First-principles data

Formula  Symmetry  System  Functional  Result
C2Hf3N3SiZr3  Cm, no. 8  -0.8% isotropic strain within the (001) plane  LDA  density of states within about 0.4 eV of the Fermi level 0.280 states/eV per atom
Ga2AlP3  Cmc21  Cmc21 order with 56% unlike pairs  MACE-MPA-0 (machine-learned potential)  volume 21.0 Å³ per atom
CdI2-type HfSe2  -  +2% isotropic strain within the (0001) plane  MACE-MPA-0+D3(BJ) (machine-learned potential)  energy relative to the unstrained cell 7.237 meV/atom; mean in-plane stress, positive in tension 2.340 GPa
BiO3Ru  R3c, no. 161  -1.5% strain applied along the [0001] axis  PBEsol  density of states within about 0.2 eV of the Fermi level 0.596 states/eV per atom; energy relative to the unstrained cell 1.540 meV/atom; uniaxial stress, positive in tension -2.668 GPa